Calculated properties

r2SCAN meta-GGA run on Cu2 Rh3 Y1 (space group P6/mmm) (remark: metallic, and in good metals electrons carry most of the heat) finished: B/G = 2.48, longitudinal wave speed cL = 5.28 km s⁻¹, shear sound velocity = 2.70 km s⁻¹, mean acoustic wave velocity = 3.03 km s⁻¹, Debye temp. = 359 K, minimum phonon thermal conductivity = 0.94 W/m·K
r2SCAN meta-GGA run on Nd1 O4 Ta1 (space group C2/c) finished: B/G = 2.19, longitudinal wave speed cL = 5.43 km s⁻¹, shear sound velocity = 2.89 km s⁻¹, mean acoustic wave velocity = 3.23 km s⁻¹, Debye temp. = 406 K, minimum phonon thermal conductivity = 1.1 W/m·K
r2SCAN meta-GGA run on Lu1 O2 Rb1 (space group R-3m) finished: B/G = 1.63, longitudinal wave speed cL = 4.79 km s⁻¹, shear sound velocity = 2.78 km s⁻¹, mean acoustic wave velocity = 3.08 km s⁻¹, Debye temp. = 362 K, minimum phonon thermal conductivity = 0.90 W/m·K
r2SCAN+U run on Cr1 O3 V1 (space group P1) finished: B/G = 2.22, longitudinal wave speed cL = 8.50 km s⁻¹, shear sound velocity = 4.51 km s⁻¹, mean acoustic wave velocity = 5.04 km s⁻¹, Debye temp. = 698 K, minimum phonon thermal conductivity = 2.1 W/m·K
r2SCAN meta-GGA run on Ag1 In1 O7 P2 (space group P2_1/c) finished: B/G = 2.32, longitudinal wave speed cL = 5.19 km s⁻¹, shear sound velocity = 2.71 km s⁻¹, mean acoustic wave velocity = 3.03 km s⁻¹, Debye temp. = 385 K, minimum phonon thermal conductivity = 1.1 W/m·K
r2SCAN meta-GGA run on Ba1 N4 W1 Zr1 (space group P2_1/m) finished: B/G = 3.79, longitudinal wave speed cL = 3.95 km s⁻¹, shear sound velocity = 1.75 km s⁻¹, mean acoustic wave velocity = 1.97 km s⁻¹, Debye temp. = 228 K, minimum phonon thermal conductivity = 0.62 W/m·K
r2SCAN meta-GGA run on Ge2 Pt6 Si1 (space group P-62m) (remark: metallic, and in good metals electrons carry most of the heat) finished: B/G = 5.00, longitudinal wave speed cL = 3.97 km s⁻¹, shear sound velocity = 1.58 km s⁻¹, mean acoustic wave velocity = 1.79 km s⁻¹, Debye temp. = 215 K, minimum phonon thermal conductivity = 0.65 W/m·K
r2SCAN meta-GGA run on La2 O6 Sc1 Y1 (space group P2_1/c) finished: B/G = 2.14, longitudinal wave speed cL = 6.55 km s⁻¹, shear sound velocity = 3.51 km s⁻¹, mean acoustic wave velocity = 3.92 km s⁻¹, Debye temp. = 481 K, minimum phonon thermal conductivity = 1.3 W/m·K
r2SCAN meta-GGA run on Pd2TiIn (space group Fm-3m) (remark: metallic, and in good metals electrons carry most of the heat) finished: B/G = 5.27, longitudinal wave speed cL = 4.57 km s⁻¹, shear sound velocity = 1.78 km s⁻¹, mean acoustic wave velocity = 2.01 km s⁻¹, Debye temp. = 236 K, minimum phonon thermal conductivity = 0.70 W/m·K
r2SCAN meta-GGA run on Nd2S3 (space group Pnma) finished: B/G = 2.06, longitudinal wave speed cL = 4.96 km s⁻¹, shear sound velocity = 2.69 km s⁻¹, mean acoustic wave velocity = 3.01 km s⁻¹, Debye temp. = 311 K, minimum phonon thermal conductivity = 0.69 W/m·K [measured: Debye temperature = 387 K (α, calorimetric, Debye fit to data above 150 K)]
r2SCAN meta-GGA run on Cu9 Ga1 Zn2 (space group P4/mmm) (remark: metallic, and in good metals electrons carry most of the heat) finished: B/G = 3.25, longitudinal wave speed cL = 4.85 km s⁻¹, shear sound velocity = 2.26 km s⁻¹, mean acoustic wave velocity = 2.55 km s⁻¹, Debye temp. = 332 K, minimum phonon thermal conductivity = 1.0 W/m·K
r2SCAN meta-GGA run on MgZnS2 (space group Pna21) finished: B/G = 2.61, longitudinal wave speed cL = 5.84 km s⁻¹, shear sound velocity = 2.94 km s⁻¹, mean acoustic wave velocity = 3.30 km s⁻¹, Debye temp. = 355 K, minimum phonon thermal conductivity = 0.85 W/m·K
r2SCAN meta-GGA run on Al7 Pd2 Y3 (space group R-3m) (remark: metallic, and in good metals electrons carry most of the heat) finished: B/G = 1.53, longitudinal wave speed cL = 6.17 km s⁻¹, shear sound velocity = 3.65 km s⁻¹, mean acoustic wave velocity = 4.04 km s⁻¹, Debye temp. = 453 K, minimum phonon thermal conductivity = 1.1 W/m·K
r2SCAN meta-GGA run on B2 Mg2 Rh5 Zn1 (space group P4/mbm) (remark: metallic, and in good metals electrons carry most of the heat) finished: B/G = 2.07, longitudinal wave speed cL = 6.06 km s⁻¹, shear sound velocity = 3.29 km s⁻¹, mean acoustic wave velocity = 3.67 km s⁻¹, Debye temp. = 469 K, minimum phonon thermal conductivity = 1.3 W/m·K
r2SCAN+rVV10 run on C8H14N4O4S2Zn (space group C2/c) finished: B/G = 1.91, longitudinal wave speed cL = 3.98 km s⁻¹, shear sound velocity = 2.21 km s⁻¹, mean acoustic wave velocity = 2.46 km s⁻¹, Debye temp. = 333 K, minimum phonon thermal conductivity = 0.97 W/m·K
r2SCAN meta-GGA run on BiCuSnS4 (space group Imma) finished: B/G = 2.49, longitudinal wave speed cL = 4.37 km s⁻¹, shear sound velocity = 2.23 km s⁻¹, mean acoustic wave velocity = 2.50 km s⁻¹, Debye temp. = 263 K, minimum phonon thermal conductivity = 0.62 W/m·K
r2SCAN+rVV10 run on Bi2 Hf1 (space group Pnnm) (remark: metallic, and in good metals electrons carry most of the heat) finished: B/G = 1.85, longitudinal wave speed cL = 3.31 km s⁻¹, shear sound velocity = 1.86 km s⁻¹, mean acoustic wave velocity = 2.07 km s⁻¹, Debye temp. = 207 K, minimum phonon thermal conductivity = 0.44 W/m·K
r2SCAN meta-GGA run on B1 In2 Pt2 Rh4 (space group I4/mmm) (remark: metallic, and in good metals electrons carry most of the heat) finished: B/G = 2.77, longitudinal wave speed cL = 4.95 km s⁻¹, shear sound velocity = 2.44 km s⁻¹, mean acoustic wave velocity = 2.74 km s⁻¹, Debye temp. = 334 K, minimum phonon thermal conductivity = 0.92 W/m·K
r2SCAN meta-GGA run on ScPtCu4 (space group F-43m) (remark: metallic, and in good metals electrons carry most of the heat) finished: B/G = 2.78, longitudinal wave speed cL = 4.83 km s⁻¹, shear sound velocity = 2.38 km s⁻¹, mean acoustic wave velocity = 2.68 km s⁻¹, Debye temp. = 336 K, minimum phonon thermal conductivity = 0.95 W/m·K
r2SCAN meta-GGA run on LaNiRuAs2 (space group P4/nmm) (remark: metallic, and in good metals electrons carry most of the heat) finished: B/G = 2.04, longitudinal wave speed cL = 5.18 km s⁻¹, shear sound velocity = 2.82 km s⁻¹, mean acoustic wave velocity = 3.15 km s⁻¹, Debye temp. = 360 K, minimum phonon thermal conductivity = 0.89 W/m·K
r2SCAN+rVV10 run on Ag1 As2 Au1 Sr2 (space group P-6m2) (remark: metallic, and in good metals electrons carry most of the heat) finished: B/G = 1.66, longitudinal wave speed cL = 3.96 km s⁻¹, shear sound velocity = 2.29 km s⁻¹, mean acoustic wave velocity = 2.54 km s⁻¹, Debye temp. = 261 K, minimum phonon thermal conductivity = 0.56 W/m·K
r2SCAN meta-GGA run on La1 Ni5 P2 (space group Immm) (remark: metallic, and in good metals electrons carry most of the heat) finished: B/G = 2.73, longitudinal wave speed cL = 5.50 km s⁻¹, shear sound velocity = 2.73 km s⁻¹, mean acoustic wave velocity = 3.06 km s⁻¹, Debye temp. = 383 K, minimum phonon thermal conductivity = 1.1 W/m·K
r2SCAN+rVV10 run on SnN2F4 (space group P-1) finished: B/G = 1.94, longitudinal wave speed cL = 3.05 km s⁻¹, shear sound velocity = 1.68 km s⁻¹, mean acoustic wave velocity = 1.88 km s⁻¹, Debye temp. = 223 K, minimum phonon thermal conductivity = 0.57 W/m·K
r2SCAN+U run on Ca2 Cr1 Nb1 O6 (space group P2_1/c) finished: B/G = 1.76, longitudinal wave speed cL = 8.31 km s⁻¹, shear sound velocity = 4.72 km s⁻¹, mean acoustic wave velocity = 5.25 km s⁻¹, Debye temp. = 693 K, minimum phonon thermal conductivity = 1.9 W/m·K